1. Rb2NaAlCl6 in Fm-3m: r2SCAN+rVV10 highest zero-field quadrupole resonance frequency of the Cl nuclei 10.5 MHz
2. cubic Ba2BiPtO6 in #225: r2SCAN highest zero-field quadrupole resonance frequency of the O nuclei 2.73 MHz
3. cubic Fr2LiAmBr6 in #225: r2SCAN+rVV10 highest zero-field quadrupole resonance frequency of the Br nuclei 35.7 MHz
4. cubic LiIrCdH6 in #216: r2SCAN highest zero-field quadrupole resonance frequency of the H nuclei 0.066 MHz
5. cubic Cs2HgSnCl6 in #225: r2SCAN+rVV10 highest zero-field quadrupole resonance frequency of the Cl nuclei 13.0 MHz
6. cubic Cs2LiAsBr6 in #225: r2SCAN+rVV10 highest zero-field quadrupole resonance frequency of the Br nuclei 122 MHz
7. cubic Sr2InVO6 in #225: r2SCAN highest zero-field quadrupole resonance frequency of the O nuclei 0.924 MHz
8. SrY12Ni6 in Im-3: r2SCAN highest zero-field quadrupole resonance frequency of the Ni nuclei 14.9 MHz
9. cubic Sr2RuTaO6 in #225: r2SCAN highest zero-field quadrupole resonance frequency of the O nuclei 0.854 MHz
10. cubic Ba2YTiO6 in #225: r2SCAN highest zero-field quadrupole resonance frequency of the O nuclei 0.510 MHz
11. cubic PrFe4Sb12 in #204: r2SCAN highest zero-field quadrupole resonance frequency of the Sb nuclei 66.7 MHz
12. tetragonal Ag2BeCl4 in #121: r2SCAN+rVV10 highest zero-field quadrupole resonance frequency of the Cl nuclei 7.15 MHz
13. cubic Ba2LuAuO6 in #225: r2SCAN highest zero-field quadrupole resonance frequency of the O nuclei 2.88 MHz
14. RbLi2BiI6 in R-3: r2SCAN+rVV10 highest zero-field quadrupole resonance frequency of the I nuclei 156 MHz
15. cubic Sr2CrReO6 in #225: r2SCAN+U highest zero-field quadrupole resonance frequency of the O nuclei 1.06 MHz
16. cubic Tl2YNpO6 in #225: r2SCAN highest zero-field quadrupole resonance frequency of the O nuclei 0.498 MHz
17. cubic Pb2ScTaO6 in #225: r2SCAN highest zero-field quadrupole resonance frequency of the O nuclei 0.273 MHz
18. cubic Ba2GaSbO6 in #225: r2SCAN highest zero-field quadrupole resonance frequency of the O nuclei 2.30 MHz
19. cubic Y2HgS4 in #227: r2SCAN+rVV10 highest zero-field quadrupole resonance frequency of the S nuclei 7.00 MHz
20. tetragonal LiY(BH4)4 in #111: r2SCAN+rVV10 highest zero-field quadrupole resonance frequency of the B nuclei 0.398 MHz
21. LiBaCuAs2 in I-4m2: r2SCAN highest zero-field quadrupole resonance frequency of the As nuclei 114 MHz
22. cubic Ba2PtZrO6 in #225: r2SCAN highest zero-field quadrupole resonance frequency of the O nuclei 2.09 MHz
23. cubic Ba2YHfO6 in #225: r2SCAN highest zero-field quadrupole resonance frequency of the O nuclei 0.728 MHz
24. double perovskite Cs2NaLaCl6: r2SCAN+rVV10 highest zero-field quadrupole resonance frequency of the Cl nuclei 1.26 MHz